{"formula": "monoclinic HfO2(-111) hydroxylated to 2.3 terminal OH/nm² and 2.3 bridging OH/nm²", "case": "reaction O-TaCl4* + H2O → O-TaCl3(OH)* + HCl (co-reactant's ligand exchange; following O-H* + TaCl5 → O-TaCl4* + HCl; the grafted Ta is bonded to two O of the surface), cell area 1.31 nm²", "xc": "RPBE//r²SCAN+rVV10", "remark": "r2SCAN+rVV10 missed its lab check on barriers; a higher saddle may lie on the way; the barrier may be largely the molecule's release from another site; the reference surface relaxed to a lower form; the saddle covers only part of the step; the surface rearranged as it relaxed", "activation barrier (from the adsorbed state) [eV]": 1.13, "transition-state energy (relative to the separated reactants) [eV]": 0.27, "overall barrier (largest rise from any state to a later one, desorption included) [eV]": 1.13}
{"formula": "wurtzite AlN", "sg": "P63mc", "case": "S on N's site next to a vacancy of Al, charge +1, spin 3/2, about Cs symmetry, nucleus: N with 3 Al at 1.88 to 1.90 Å, with the most spin, mean of 3 alike", "xc": "hybrid DFT (HSE06)", "remark": "the ground state is unsure", "net p spin on the atom (in its PAW sphere) [electrons]": 0.516}
{"formula": "surface reaction CCH2CHCCCHCHC* + O* ⟶ CCHCHCCCHCHC* + OH* on the Ir(100) slab", "xc": "harmonic transition-state theory on RPBE//rev-vdW-DF2", "remark": "a much lower path may exist", "log10 of the forward rate constant in s⁻¹ (200 °C, per site at unit coverages)": 2.5, "log10 of the forward rate constant in s⁻¹ (300 °C, per site at unit coverages)": 4.4, "log10 of the forward rate constant in s⁻¹ (400 °C, per site at unit coverages)": 5.8, "log10 of the backward rate constant in s⁻¹ (300 °C, per site at unit coverages)": 2.9}
{"formula": "C_O with added F near the a-HfO2/a-In2O3 interface", "case": "6.4 Å from interface 1 on the amorphous In2O3 side", "xc": "TASK", "remark": "one site in one model; shallow levels aren't counted; includes a wider rearrangement of the stack; its depth differs with its charge", "stable charge across the gap of amorphous In2O3 [e]": 5}